Calculated properties

When the reaction Ru(PF3)5* → Ru(PF3)4* + PF3* on Ru(0001) precovered with 1.9 PF3 per nm² (1.59 nm² cell) is calculated with harmonic transition-state theory on r²SCAN+rVV10//rev-vdW-DF2 (remark: the same calculation in rev-vdW-DF2 missed its lab check on clean surfaces' barriers; any barrier to entering the layer is left out; the saddle is mainly another motion than the bond's breaking; may be too fast, as any rise to the separated fragments isn't counted; further bonds break past the saddle), the log10(sr) at 300 °C, with sr the reactive sticking coefficient without blocking by the layer is -0.1.